Simulation summary

DFT (PBEsol) gives orthorhombic SnGe2SiO8 (space group No. 65) a mean long-wavelength refractive index of 2.060.
DFT (PBEsol) gives CdZn4S5 (space group R3m) a mean long-wavelength refractive index of 2.482.
DFT (PBEsol) predicts that rhombohedral KPbSeI (space group No. 160) has a mean long-wavelength refractive index of 2.462.
DFT (PBEsol) predicts that tetragonal NaMg2AlTe4 (space group No. 121) has a mean long-wavelength refractive index of 2.382 and an optical anisotropy Δn (n_e − n_o) of 0.024.
DFT (r2SCAN) gives AuAsO2 (space group P21/m) (-1.6% biaxial strain in the (001) plane) a mean long-wavelength refractive index of 2.515.
DFT (PBEsol) predicts that tetragonal Ba2SSe (space group No. 123) has a mean long-wavelength refractive index of 2.290 and an optical anisotropy Δn (n_e − n_o) of -0.003.
DFT (PBEsol) predicts that SrSbAsO6 (space group P312) has a mean long-wavelength refractive index of 1.885 and an optical anisotropy Δn (n_e − n_o) of -0.196.
DFT (PBEsol) predicts that tetragonal Mg4ZnO5 (space group No. 87) has a mean long-wavelength refractive index of 1.881 and an optical anisotropy Δn (n_e − n_o) of 0.021.
SOGGA gives rhombohedral Ba3Sc4O9 (space group No. 148) a mean long-wavelength refractive index of 2.190 and an optical anisotropy Δn (n_e − n_o) of 0.070.
DFT (PBEsol) gives orthorhombic ScSn2NbO6 (space group No. 38) a mean long-wavelength refractive index of 2.507.
DFT (PBEsol) gives tetragonal Al6PAs5 (space group No. 115) a mean long-wavelength refractive index of 3.055.
DFT (PBEsol) gives cubic Sr3PBr3 (space group No. 221) (constrained to the Ca3PBr3 lattice) (remark: doubtful: two programs disagree under PBEsol) a mean long-wavelength refractive index of 2.472.
DFT (PBEsol) gives rhombohedral AlGa5N6 (space group No. 146) a mean long-wavelength refractive index of 2.361 and an optical anisotropy Δn (n_e − n_o) of 0.038.
DFT (r2SCAN) predicts that triclinic Cs2Bi2O5 (space group No. 1) (uniaxial strain ε = -1.5% along [100]) has a mean long-wavelength refractive index of 1.905.
DFT (PBEsol) gives trigonal KHf2N3 (space group No. 164) a mean long-wavelength refractive index of 2.717 and an optical anisotropy Δn (n_e − n_o) of -0.669.
DFT (PBEsol) predicts that tetragonal MgGeN2 (space group No. 122) has a mean long-wavelength refractive index of 2.266 and an optical anisotropy Δn (n_e − n_o) of 0.087.
DFT (PBEsol) gives CaSnTeO6 (space group P312) a mean long-wavelength refractive index of 1.912 and an optical anisotropy Δn (n_e − n_o) of -0.193.
DFT (PBEsol) gives trigonal LuBiO2S (space group No. 156) a mean long-wavelength refractive index of 2.758 and an optical anisotropy Δn (n_e − n_o) of 0.001.
DFT (PBEsol) predicts that rhombohedral LiSiNO (space group No. 160) has a mean long-wavelength refractive index of 1.882 and an optical anisotropy Δn (n_e − n_o) of -0.175.
DFT (PBEsol) predicts that KYS2 (space group R3m) has a mean long-wavelength refractive index of 2.230 and an optical anisotropy Δn (n_e − n_o) of -0.280.
DFT (PBEsol) predicts that rhombohedral NaCuAl2O4 (space group No. 166) (m/n superlattice, m = 1, n = 1) has a mean long-wavelength refractive index of 1.978.
DFT (PBEsol) gives tetragonal Al5P4As (space group No. 82) a mean long-wavelength refractive index of 2.924.
DFT (PBEsol) gives monoclinic Pb2GeSiO8 (space group No. 12) (constrained to the Sn2GeSiO8 lattice) (remark: doubtful) a mean long-wavelength refractive index of 2.380.
DFT (PBEsol) predicts that trigonal Al4PAs3 (space group No. 156) has a mean long-wavelength refractive index of 3.035.
DFT (PBEsol) predicts that trigonal ScInAlN3 (space group No. 156) has a mean long-wavelength refractive index of 2.866 and an optical anisotropy Δn (n_e − n_o) of -0.005.
Experimentally, unstrained GaN (P63mc) has a refractive index of 2.6 (at 400 nm). DFT (r2SCAN) predicts that GaN (+3% (11-20) biaxial strain) has a mean long-wavelength refractive index of 2.385.
DFT (PBEsol) predicts that rhombohedral In3Al4P7 (space group No. 160) has a mean long-wavelength refractive index of 3.050.